| formula | space group | system | method | result |
|---|---|---|---|---|
| Sc2FeC2 | C2/m | Ni substituting for Fe, 1 in 6 | hybrid DFT (HSE06) | density of states within about 0.4 eV of the Fermi level 0.290 states/eV per atom; spin polarisation near the Fermi level -11.18 %; net spin moment of the cell 9.518 μB; largest spin moment on one atom 2.164 μB |
| CrNi3 | P4/mmm, tetragonal | neutral Ni vacancy (next to 12 Ni), 36-atom host supercell | DFT (r2SCAN) | density of states within about 0.4 eV of the Fermi level 1.419 states/eV per atom |
| Ta2Nb10Sn3As | Pmmm | Ga substituting for Sn (next to 12 Nb), 1 in 6 | r2SCAN+SOC | density of states within about 0.4 eV of the Fermi level 0.962 states/eV per atom |
| TaPd9Sb2 | P4/mmm, tetragonal | - | r2SCAN+SOC | density of states within about 0.4 eV of the Fermi level 0.492 states/eV per atom |